BaY₂Se₃ [P-3m1], ordered, space group P3m1, 17% unlike pairs by SevenNet-0 (machine-learned potential) => energy relative to the ordered C2/m structure -6.470 meV atom⁻¹
Cr₂VNb₂N₅ [P-1], P-1 configuration by HSE06 (remark: doubtful: it includes the strain energy of another functional's geometry) => energy relative to the ordered C2/m structure -0.519 meV atom⁻¹
HfTiSe₄ [Cm] by HSEsol (remark: doubtful: it includes the strain energy of another functional's geometry) => energy relative to the ordered C2/m structure 0.838 meV atom⁻¹
Ir4CuAuZn6 [P2/m] by PET-MAD-S 1.6 (machine-learned potential) => energy relative to the ordered C2/m structure -7.838 meV atom⁻¹
Hf₄CN₂ [P1], ordered, space group P1, 25% unlike pairs by HSE06 (remark: doubtful: it includes the strain energy of another functional's geometry) => energy relative to the ordered C2/m structure -24.07 meV atom⁻¹
WSeTe [P1] by rev-vdW-DF2 (remark: doubtful: two programs disagree under rev-vdW-DF2) => energy relative to the ordered C2/m structure 45.13 meV atom⁻¹
GaNbO4 [P1], P1 order with 62% unlike pairs by r2SCAN => energy relative to the ordered C2/m structure 73.54 meV atom⁻¹
PtSnSe₃ [P1], Cm configuration by MACE-MPA-0 (machine-learned potential) (remark: doubtful: it includes the strain energy of another functional's geometry) => energy relative to the ordered C2/m structure 76.44 meV atom⁻¹
CdClI [Cm], ordered, space group Cm, 50% unlike pairs by HSE06+D3 => energy relative to the ordered C2/m structure 32.13 meV atom⁻¹
Cs₂NaLi₂Br₅ [P1], P1 configuration by HSE06 (remark: doubtful: it includes the strain energy of another functional's geometry) => energy relative to the ordered C2/m structure 21.25 meV atom⁻¹
SnTeS₄ [P1] by rev-vdW-DF2 => energy relative to the ordered C2/m structure -4.164 meV atom⁻¹
CuAgN₂C₂O₂ [P-1], ordered, space group P-1, 100% unlike pairs by MACE-MPA-0 (machine-learned potential) (remark: doubtful: it includes the strain energy of another functional's geometry) => energy relative to the ordered C2/m structure -8.872 meV atom⁻¹
VCrB2 [P-1] by LDA (remark: doubtful: it includes the strain energy of another functional's geometry) => energy relative to the ordered C2/m structure -5.935 meV atom⁻¹
YPtSiGe [Cm] by AM05 (remark: doubtful: it includes the strain energy of another functional's geometry) => energy relative to the ordered C2/m structure 5.730 meV atom⁻¹
Co9AgCu2 [P-1], P-1 order with 50% unlike pairs by HSE06 (remark: doubtful: it includes the strain energy of another functional's geometry) => energy relative to the ordered C2/m structure 2.486 meV atom⁻¹
MnFeCo₃Ni₃ [Cccm] by PBEsol => energy relative to the ordered C2/m structure 3.469 meV atom⁻¹, isotropic Poisson ratio (VRH) 0.263, aggregate compressional wave velocity VP 6.031 km s⁻¹, shear sound speed (polycrystalline) 3.420 km s⁻¹, ΘD (elastic) 515.6 K